DFT results

AlN (aluminum nitride), defect pair of a substitutional Si impurity at the Al site and a substitutional Zr impurity at the Al site (Si_{Al}–Zr_{Al}), charge 0, spin 1, about C1 symmetry, nucleus: Al with 4 N at 1.87 to 1.92 Å, 2.88 Å from the atom with the most spin
functional: HSE06 hybrid DFT
remark: the isotropic part lacks core polarization
isotropic ²⁷Al hyperfine coupling a: 7.05 MHz
axial ²⁷Al hyperfine coupling b (A∥ = a + 2b): 0.60 MHz

alpha-aluminum oxide (R-3c), substitutional Ni impurity at the Al site (Ni_{Al}), charge -1, spin 1, about C3 symmetry, nucleus: Al with 6 O at 1.89 to 1.94 Å, 2.62 Å from the atom with the most spin
functional: HSE06 hybrid DFT
remark: the isotropic part lacks core polarization
isotropic ²⁷Al hyperfine coupling a: -1.45 MHz
axial ²⁷Al hyperfine coupling b (A∥ = a + 2b): 0.99 MHz